First-principles data

rhombohedral GaInZnO₄ (space group R3m), substitutional phosphorus on the oxygen site, ordered cell, site: O (nearest neighbors 3 Ga, 1 Zn), charge state: +1, P off-site after relaxation, defect conc.: 1e20 cm^-3, carrier scattering excluded / PBEsol (partly with r2SCAN force constants) + T-matrix and Boltzmann transport (remark: the same calculation in r2SCAN missed its lab check on dopants that give free carriers; the real, disordered material conducts heat much less well) / ⟨τph-def⁻¹⟩ at 1.5 THz (mass difference only) 0.026 ns⁻¹